Simulation summary

La₄NiCl₅ (Immm); r2SCAN+rVV10; shortest La–Ni distance 2.67 Å; shortest La–Cl distance 2.91 Å
HfGaAl (Cmmm); r2SCAN; shortest Hf–Al distance 2.79 Å; shortest Ga–Ga bond length 2.83 Å
Mo₂Mn₄Ga₃C₃ (C2/c); r2SCAN; shortest Mo–C distance 2.03 Å; shortest Mn–C distance 2.04 Å; shortest Mn–Ga distance 2.65 Å
BaCu₃Ti₄O₁₂ (Im3̄); r2SCAN+U; shortest Cu–O distance 1.99 Å; shortest Ti–O distance 1.99 Å; shortest Ba–O distance 2.69 Å
CsTlGa₂Cl₈ (R3̄); r2SCAN+rVV10; shortest Ga–Cl distance 2.18 Å; shortest Tl–Cl distance 3.21 Å; shortest Cs–Cl distance 3.54 Å
PbPtO₂ (Imma); r2SCAN; shortest Pt–O distance 2.04 Å; shortest Pb–O distance 2.38 Å
YNi2Al9 (I41/amd); r2SCAN; shortest Ni–Al distance 2.51 Å; shortest Al–Al bond length 2.57 Å; shortest Y–Al distance 3.24 Å
Sc₄Ag₃Sn (P4/mmm); r2SCAN; shortest Sc–Ag distance 2.96 Å; shortest Sc–Sn distance 3.03 Å
CaPdAl (Imma); r2SCAN; shortest Pd–Al distance 2.71 Å; shortest Ca–Pd distance 3.09 Å
Zr₃Pt₃Zn₂Al (Amm2); r2SCAN; shortest Pt–Al distance 2.50 Å; shortest Pt–Zn distance 2.63 Å; shortest Zr–Pt distance 2.80 Å
YAuSe₂ (Ima2); r2SCAN; shortest Au–Se distance 2.50 Å; shortest Y–Se distance 2.81 Å
LaCo5Si3 (Cmcm); r2SCAN; shortest Co–Si distance 2.23 Å; shortest Co–Co bond length 2.30 Å; shortest La–Si distance 3.12 Å
MgHfCo₄ (F4̄3m); r2SCAN; shortest Co–Co bond length 2.41 Å; shortest Hf–Co distance 2.83 Å; shortest Mg–Co distance 2.84 Å
CdPa₂PuO₈ (I4̄m2); r2SCAN; shortest Pa–O distance 2.29 Å; shortest Pu–O distance 2.33 Å; shortest Cd–O distance 2.40 Å
Y2Mn12GaGe11 (P6mm); r2SCAN; shortest Ga–Ge distance 2.50 Å; shortest Mn–Ge distance 2.51 Å; shortest Ge–Ge bond length 2.53 Å; shortest Y–Ge distance 2.80 Å; shortest Y–Ga distance 2.82 Å
Cs₂TiI₅Br (I4mm); r2SCAN+rVV10; shortest Ti–Br distance 2.49 Å; shortest Ti–I distance 2.77 Å; shortest Cs–I distance 3.99 Å
CaInSb (I4/mmm); r2SCAN+rVV10; shortest Ca–Sb distance 3.18 Å; shortest In–In bond length 3.21 Å
Sr₂Ni₄SnAs₃ (P4̄m2); r2SCAN; shortest Ni–As distance 2.42 Å; shortest Ni–Sn distance 2.52 Å; shortest Sr–Ni distance 3.18 Å
In₂AmTe₄ (Cccm); r2SCAN+rVV10; shortest In–Te distance 2.79 Å; shortest Am–Te distance 3.40 Å
ZrAg₂ (P6/mmm); r2SCAN; shortest Ag–Ag bond length 2.75 Å; shortest Zr–Zr bond length 2.84 Å
Hg₂In₂ThI₆ (C2/m); r2SCAN+rVV10; shortest Th–I distance 3.06 Å; shortest In–I distance 3.37 Å; shortest Hg–I distance 3.67 Å
LiB(OH)₄ (Pbca); r2SCAN; shortest H–O distance 0.97 Å; shortest B–O distance 1.46 Å; shortest Li–O distance 1.93 Å
ordered Sr₀.₅Ca₀.₅Ag₃ (Pmm2); r2SCAN; shortest Ag–Ag bond length 2.77 Å; shortest Ca–Ag distance 3.22 Å; shortest Sr–Ag distance 3.28 Å
MgIr₂Ga₂ (P4/mbm); r2SCAN; shortest Ir–Ga distance 2.53 Å; shortest Mg–Ir distance 2.75 Å
NaErS₂ (R3̄m); r2SCAN; shortest Er–S distance 2.72 Å; shortest Na–S distance 2.90 Å
Rb₄Ce₃US₈ (R3̄m); r2SCAN+rVV10; shortest U–S distance 2.85 Å; shortest Ce–S distance 2.88 Å; shortest Rb–S distance 3.34 Å
K₃NaAg₂H₆ (P3̄m1); r2SCAN; shortest Ag–H distance 1.76 Å; shortest Na–H distance 2.38 Å; shortest K–H distance 2.64 Å
C₁₉H₉F₆O₃P (R3̄c); r2SCAN+rVV10; shortest C–H distance 1.08 Å; shortest C–O distance 1.37 Å; shortest C–C bond length 1.38 Å; shortest P–F distance 1.62 Å
LaPd₂Au₂Zn (Cmmm); r2SCAN; shortest Au–Zn distance 2.67 Å; shortest Pd–Zn distance 2.68 Å; shortest La–Au distance 3.09 Å
ordered ZnGa₀.₅Al₀.₅ (C2/m); r2SCAN; shortest Zn–Ga distance 2.75 Å; shortest Zn–Al distance 2.76 Å
Sr₂MgSnS₅ (Cmc2₁); r2SCAN; shortest Sn–S distance 2.36 Å; shortest Mg–S distance 2.44 Å; shortest Sr–S distance 2.94 Å
La3RhGe2 (Pnma); r2SCAN; shortest Rh–Ge distance 2.68 Å; shortest La–Rh distance 2.87 Å; shortest La–Ge distance 3.08 Å